crystal & system & method & remark & interatomic screening function at 1.6 Å separation & interatomic screening function at 1.8 Å separation & interatomic screening function at 2 Å separation & interatomic screening function at 2.2 Å separation \\
\hline
Cu–Ir pair (neutral atoms, isolated) & pair potential normalized to the Coulomb repulsion of the bare nuclei, lowest electronic state obtained & scalar-relativistic r²SCAN & not checked against measurements; lacks spin-orbit coupling, which matters here & 0.000340 & 2.78e-05 & -0.000116 & -0.000172 \\